DFT results

According to the learned potential PET-OMat, at its own relaxed structure and not DFT's, BeCuIr2Tb2 (C2/m, No. 12) has a MLIP-relaxed volume of 16.75 Å3/atom, a MLIP formation energy (MLIP-relaxed structures) of -0.594 eV per atom and a MLIP energy above competing phases (MLIP-relaxed structures) of 43 meV/atom.